Simulation summary

Q: What does spin-polarized r2SCAN+rVV10 on geometries relaxed without spin give for a zero-bias junction of FE Hf$_{0.5}$Zr$_{0.5}$O$_2$(001) (Pca2_1) with Ti-terminated TiN(111) on both sides (8 cation planes thick, ordered alloy, rock-salt TiN strained to fit the film, single domain, polarization counted from cubic fluorite, with Sn in place of all the outermost cations at its top interface, polarized toward the top interface) (remark: the same calculation in HSE06 missed its lab check; an interface reacted)?
A: The electron barrier (interface that the polarization points away from) is 1.01 eV, the electron barrier (interface that the polarization points toward) is 1.77 eV, the hole barrier (interface that the polarization points away from) is 3.64 eV and the hole barrier (interface that the polarization points toward) is 2.88 eV.